DFT results

- monoclinic ZrO2 [P2_1/c], Zr-site Nb, charge -1, spin 1, about C1 symmetry, nucleus: Zr with 7 O at 2.07 to 2.26 Å, 3.43 Å from the atom with the most spin: HSE06 (remark: hardly checked against measurements for such a metal; the isotropic part is numerically unsure by about 3 MHz; the isotropic part lacks core polarization) isotropic ⁹¹Zr hyperfine coupling a -3.53 MHz